monoclinic Sn₄SiGe₃ (#8), +1% axial strain in the [001] direction | SOGGA | E_strain: 0.553 meV per atom | axial stress under uniaxial loading (tensile positive): 0.769 GPa